Calculated properties

Calculations on ordered HgSe0.5S0.5 (space group P1) with rVV10 yield a highest zone-center phonon frequency of the computed cell of 301.0 cm^-1 and an alloy formation enthalpy from the P3221 parent compounds HgSe and HgS of 5.932 meV atom⁻¹.
Calculations on ScGaAlN3 (space group I4mm) (+1.6% uniaxial strain along [001]) with vdW-DF-C09 yield an average volume per atom of 10.0 Å³/atom.